First-principles data

Si0.5Ge0.5(100) with Si–Ge dimers carrying OH on the Si and H on the Ge, the Si end alternating from side to side along the row, recoil ejection of Si(OH) from the surface, Si at z_top − 2.18 Å (z_top = highest atom), Si(OH) kicked as one unit along the outward normal, bonded to the surface via 2 Si-Si and 1 Si-Ge, A = 1.22 nm², T = 0 K, 8.413 eV recoil, single trajectory by r²SCAN molecular dynamics → sum of the sphere-projected local magnetic moments on the Si(OH) at 8.79 fs 0.00 μB, sum of the sphere-projected local magnetic moments on the Si(OH) at 19.29 fs 0.00 μB, sum of the sphere-projected local magnetic moments on the Si(OH) at 29.79 fs 0.00 μB, sum of the sphere-projected local magnetic moments on the Si(OH) at 44.79 fs 0.02 μB, sum of the sphere-projected local magnetic moments on the Si(OH) at 61.29 fs 0.00 μB, sum of the sphere-projected local magnetic moments on the Si(OH) at 80.79 fs 0.00 μB